[RPBE at r2SCAN's lattice] beta-Si3N4, Al_{Si}, charge state -1, Cs symmetry: average distance between the defect Al atom and 4 neighboring N atoms = 1.828 Å